At the GGA-PBE level, neutral Vac<sub>Si</sub> in C54 titanium disilicide (-3% biaxial strain in the (010) plane, 36-atom supercell) shows a near-Fermi-level density of states (DOS, window half-width ≈ 0.4 eV) of 0.427 states/eV per atom.

According to HSE06, a (110) slab of YScInN<sub>3</sub> (yttrium scandium indium nitride) (around 10 Å in thickness) has a theoretical band gap E<sub>g</sub> of 1.61 eV.

At the PET-OMat-S (machine-learned potential) level, the (100) face of Ti<sub>4</sub>CN (space group I-4m2) (film thickness 8.3 Å) shows a surface energy γ of 1.78 J/m².

According to LDA, Sb<sub>Sn</sub> in SnSi<sub>3</sub> (tin silicide) (space group R3m) (1/7 substitution) has an energy of substitution of 0.40 eV.

According to PET-OMat-S (machine-learned potential), B<sub>Be</sub> (site 3 of 3) in Be<sub>3</sub>Te<sub>2</sub>S (space group Cc) (1/18 substitution) has an energy of substitution of 2.69 eV.

At the GGA-PBE level, Pb<sub>Zr</sub> in ZrNbC<sub>2</sub> (zirconium niobium carbide) (space group P4/mmm) (1/8 substitution) shows a unit-cell parameter a of 3.262 Å, a unit-cell parameter c of 4.612 Å, a ⟨d<sub>NN</sub>⟩ (dopant site, 6-fold coordination) of 2.373 Å and a change in cell volume per atom of 1.486 %.

At the PBEsol+D3(BJ) level, BiSbSe<sub>2</sub>Te (space group P2/m) shows a conduction-band effective mass of 0.11 m_0.

At the EAM (force field) level, the (010) face of FePdNi intermetallic (space group Imm2) (film thickness 3.5 Å) shows a surface energy γ of 1.76 J/m².